When Zn₄TeSe₂S (space group I4̄2m) is calculated with r²SCAN, the mean vibrational wavenumber of the Zn sublattice is 144 1/cm, the mean vibrational wavenumber of the Te sublattice is 123 1/cm, the mean vibrational wavenumber of the Se sublattice is 159 1/cm and the mean vibrational wavenumber of the S sublattice is 264 1/cm. We ran r²SCAN on NaSmGeO4 (space group Pnma) (at 600 K) and found that its frequency below which phonons contribute 50% of κL in 100 nm grains is 61 1/cm and its frequency below which phonons contribute 90% of κL in 100 nm grains is 241 1/cm. We ran r²SCAN+rVV10 on BiTeI (space group P3m1) and found that its r.m.s. amplitude of thermal vibration of Bi along the c-axis at T = 298 K is 0.154 Å, its root mean square atomic displacement (Bi, ⊥ c, 298 K) is 0.121 Å, its r.m.s. amplitude of thermal vibration of Te along the c-axis at T = 298 K is 0.138 Å, its root mean square atomic displacement (Te, ⊥ c, 298 K) is 0.127 Å, its r.m.s. amplitude of thermal vibration of I along the c-axis at T = 298 K is 0.140 Å and its root mean square atomic displacement (I, ⊥ c, 298 K) is 0.144 Å. We ran r²SCAN on chalcopyrite BeGeP₂ and found that its static dielectric constant is 10.7. We ran r²SCAN+rVV10 on BaAgP (space group P63/mmc) and found that its r.m.s. amplitude of thermal vibration of Ba along the c-axis at T = 298 K is 0.096 Å, its root mean square atomic displacement (Ba, ⊥ c, 298 K) is 0.097 Å, its r.m.s. amplitude of thermal vibration of Ag along the c-axis at T = 298 K is 0.108 Å, its root mean square atomic displacement (Ag, ⊥ c, 298 K) is 0.101 Å, its r.m.s. amplitude of thermal vibration of P along the c-axis at T = 298 K is 0.123 Å and its root mean square atomic displacement (P, ⊥ c, 298 K) is 0.083 Å. When HfGa₂ (space group I4₁/amd) is calculated with r²SCAN, the resistivity ρa at room temperature is 20 μΩ·cm and the electrical resistivity along the c axis at room temperature is 33 μΩ·cm. We ran PBEsol+SOC on YScZn₂Sn₂ (space group P6₃/mmc) and found that its temperature coefficient of resistance (TCR) at room temperature is 0.36 % per K, its specific electrical resistance at 77 K is 3.3 μΩ·cm, its ρ_wire (8 nm, 300 K, best of three axes) is 52 μΩ·cm, its electronic mean free path λ at room temperature weighted by contribution to the current is 20 nm, its Drude scattering time τ at room temperature is 34 fs and its electron thermal conductivity ke at room temperature (WF law) is 36 W/m-K. We ran r²SCAN+rVV10 on Cs₂S₃ (space group Cmc2₁) (remark: without LO-TO splitting) and found that its highest Γ-point phonon frequency is 465 1/cm. When Li2TaNbO6 (space group R3) is calculated with r²SCAN, the slope of the CB edge energy vs. temperature at room temperature in a fixed cell is -0.46 meV/K, the conduction band edge shift due to zero-point motion in a fixed cell is -345 meV and the electron–phonon renormalisation of the conduction band minimum at room temperature with fixed lattice parameters is -423 meV. In experiments on Zr2Ni (I4/mcm), the Debye temperature is 216 K (CuAl2 type). When C16 Zr2Ni (space group I4/mcm) is calculated with r²SCAN, the highest phonon frequency ω_max is 207 1/cm, the DOS-weighted average phonon frequency ωav is 143 1/cm, the Debye characteristic temperature from the first moment of the phonon spectrum is 275 K, the maximum phonon gap width Δω_max is 0 1/cm, the zero-point energy is 26.6 meV per atom and the heat capacity per unit mass at constant volume and 298 K is 0.297 J g⁻¹ K⁻¹. When hole-type charge carriers in LiCl·H₂O (space group Cmcm) is calculated with r²SCAN+SOC, the Seebeck coefficient at 600 K and a carrier concentration of 1e+18 cm⁻³ is 834 μV/K, the Seebeck coefficient at 600 K and a carrier concentration of 1e+19 cm⁻³ is 635 μV/K, the Seebeck coefficient at 600 K and a carrier concentration of 1e+20 cm⁻³ is 438 μV/K and the Seebeck coefficient at 600 K and a carrier concentration of 1e+21 cm⁻³ is 245 μV/K. We ran HSE06 on Zn(IO3)2 (space group P21) and found that its high-frequency dielectric constant is 3.63, its RI is 1.90, its Δn is 0.151, its reflectance in the transparent region below the gap is 0.097 and its electronic contribution to the polarizability is 14.9 Å³ per formula unit. When In₂TiF₆ (space group P3̄m1) is calculated with r²SCAN+U (remark: has imaginary modes; without LO-TO splitting), the highest Γ-point phonon frequency is 579 1/cm. We ran HSE06+SOC on hole-type charge carriers in Ca₂In₂S₅ (space group P3̄m1) and found that its Seebeck coefficient at 900 K and a carrier concentration of 1e+18 cm⁻³ is 672 μV/K, its Seebeck coefficient at 900 K and a carrier concentration of 1e+19 cm⁻³ is 474 μV/K, its Seebeck coefficient at 900 K and a carrier concentration of 1e+20 cm⁻³ is 278 μV/K and its Seebeck coefficient at 900 K and a carrier concentration of 1e+21 cm⁻³ is 94 μV/K. When Ni2VGa (space group Fm-3m) is calculated with r²SCAN, the mean onsite force constant of the nickel atoms is 74 N/m, the mean onsite force constant of the vanadium atoms is 153 N/m and the mean onsite force constant of the gallium atoms is 157 N/m. When ZrPdAs (space group P6̄2m) is calculated with r²SCAN, the heat of formation is -0.97 eV per atom.